Computed values

We ran vdW-DF-cx on Sr3Mg2Cd2La (I4mm) (remark: doubtful: it includes the strain energy of another functional's geometry) and found that its energy of mixing from Sr3Mg4La and Sr3Cd4La in the P4/mmm structure is 12.09 meV/atom.